Within r2SCAN-D4//ωB97X-D3(BJ), the gas-phase dissociation Rh(NH2)(chd) → Rh(chd) + NH2 (chd: 1,3-cyclohexadiene) (remark: not checked against measurements) is found to have a bond dissociation energy (BDE) at 0 K of 3.65 eV.

the gas-phase dissociation CoOI → CoI + O was studied in B2GP-PLYP-D3(BJ)//ωB97X-D3(BJ) (remark: not checked against measurements), where its bond dissociation energy (BDE) at 0 K equals 4.05 eV.

O atom loss from gaseous SbOF to form SbF was studied in B2GP-PLYP-D3(BJ)//ωB97X-D3(BJ) (remark: not checked against measurements), where its bond dissociation energy (BDE) at 0 K equals 4.75 eV.

Cl atom loss from gaseous CrOCl₄ to form CrOCl₃ was studied in PBE0-D3(BJ)//ωB97X-D3(BJ) (remark: not checked against measurements), where its bond dissociation energy (BDE) at 0 K equals 0.70 eV.

Within r2SCAN-D4//ωB97X-D3(BJ), the gas-phase dissociation AlCl2(StBu) → AlCl(StBu) + Cl (remark: not checked against measurements) is found to have a bond dissociation energy (BDE) at 0 K of 4.90 eV.

the gas-phase dissociation MoO2Cl2(OMe2) → MoO2Cl2 + Me2O was studied in ωB97M-V//ωB97X-D3(BJ) (remark: not checked against measurements), where its bond dissociation energy (BDE) at 0 K equals 0.48 eV.

the gas-phase dissociation Fe(dmbd)(CO)2 → Fe(CO)2 + dmbd (dmbd: 2,3-dimethylbutadiene) was studied in B2GP-PLYP-D3(BJ)//ωB97X-D3(BJ) (remark: not checked against measurements; a ground state's spin is unsure; spin-contaminated), where its bond dissociation energy (BDE) at 0 K equals 1.55 eV.

the gas-phase dissociation BiMe2 → BiMe + CH3 was studied in PBE0-D3(BJ)//ωB97X-D3(BJ) (remark: not checked against measurements), where its bond dissociation energy (BDE) at 0 K equals 1.78 eV.

the gas-phase dissociation GeH(vinyl) → GeH + C2H3 was studied in r2SCAN-D4//ωB97X-D3(BJ) (remark: not checked against measurements), where its bond dissociation energy (BDE) at 0 K equals 2.98 eV.

Within B2GP-PLYP-D3(BJ)//ωB97X-D3(BJ), the removal of OAc from gaseous Ga(OAc)₂ to leave Ga(OAc) (remark: not checked against measurements) is found to have a bond dissociation energy (BDE) at 0 K of 2.34 eV.

Within r2SCAN-D4//ωB97X-D3(BJ), the gas-phase dissociation HfF(NMe2) → Hf(NMe2) + F (remark: not checked against measurements) is found to have a bond dissociation energy (BDE) at 0 K of 6.73 eV.

H atom loss from gaseous PH₂(OH) to form PH(OH) was studied in ωB97M-V//ωB97X-D3(BJ) (remark: not checked against measurements), where its bond dissociation energy (BDE) at 0 K equals 3.25 eV.

Cl atom loss from gaseous WFCl₃ to form WFCl₂ was studied in ωB97M-V//ωB97X-D3(BJ) (remark: not checked against measurements), where its bond dissociation energy (BDE) at 0 K equals 3.78 eV.

Within r2SCAN-D4//ωB97X-D3(BJ), the gas-phase dissociation GaMe2(nBu) → GaMe2 + nBu (remark: not checked against measurements) is found to have a bond dissociation energy (BDE) at 0 K of 2.81 eV.

the gas-phase dissociation GeH2(tBu) → GeH(tBu) + H was studied in r2SCAN-D4//ωB97X-D3(BJ) (remark: not checked against measurements), where its bond dissociation energy (BDE) at 0 K equals 2.58 eV.

the gas-phase dissociation InH2(SMe) → InH(SMe) + H was studied in PBE0-D3(BJ)//ωB97X-D3(BJ) (remark: not checked against measurements), where its bond dissociation energy (BDE) at 0 K equals 2.85 eV.